At the r²SCAN-L level, Nb$_3$TiSi$_8$ (#8) (remark: doubtful: it includes the strain energy of another functional's geometry) shows an excess enthalpy over a mechanical mixture of Cmcm NbSi$_2$ and Cmcm TiSi$_2$ of 3.685 meV per atom. According to r²SCAN-L, NbTiSi$_4$ (#2) (remark: doubtful: it includes the strain energy of another functional's geometry) has an excess enthalpy over a mechanical mixture of Cmcm NbSi$_2$ and Cmcm TiSi$_2$ of 6.022 meV per atom.